Calculations on Bi substituting for Y in YB4 [P4/mbm] (1 in 8) with DFT (PBEsol) yield a substitutional energy of 5.44 eV.
Calculations on a germanium dopant on a bismuth site (Ge_Bi) in Mg-Au-Bi compound Mg₂Au₃Bi [P4/mmm, No. 123] (1 in every 4 substituted) with SevenNet-0 (machine-learned potential) yield a substitutional energy of 0.38 eV.
Calculations on the Pt-Pd-Al compound Pt₈PdAl₂ [C2/m, No. 12] with WC (remark: doubtful: it includes the strain energy of another functional's geometry) yield a formation enthalpy of -0.48 eV per atom.
With DFT (r2SCAN), we obtain for Cs₂GeBr₃Cl₂I [Cm, No. 8] a m_h* (harmonic average over directions) of 0.940 m₀, an isotropic shear modulus μ (Hill approximation) of 6.17 GPa, a Young's modulus (Voigt–Reuss–Hill average) of 15.60 GPa, an excess enthalpy over a mechanical mixture of I4mm Cs₂GeCl₅I and I4mm Cs₂GeBr₅I of 3.215 meV atom⁻¹, a Poisson's ratio from the Hill-averaged bulk and shear moduli of 0.264 and a polycrystalline longitudinal sound velocity of 2.194 km s⁻¹.
With r2SCAN+rVV10, we obtain for Rh substituting for Si in InSiTe3 [P-31m] (1 in 6) a unit-cell parameter a of 7.058 Å, a unit-cell edge length c of 7.206 Å, a mean distance between the dopant and its 4 nearest neighbours of 2.458 Å and an atomic volume change ΔΩ/Ω_0 of -0.970 %.
With r2SCAN+D4, we obtain for a (100) slab of Sr-Au-Zn-Ga compound SrAu₂ZnGa [I4̄m2, No. 119] (6.4 Å slab) a surface formation energy of 1.01 J/m2.
With DFT (PBEsol), we obtain for the (110) surface of FeCo2Pt5Ni2 [P4/mmm] (3.8 Å film) a WF of 5.34 eV.
With optB86b-vdW, we obtain for an iodine dopant on a selenium site (I_Se) in Bi₃SbSeTe₅ [R3m, No. 160] (1 in every 4 substituted) (remark: doubtful: it includes the strain energy of another functional's geometry) a substitutional energy of 0.08 eV.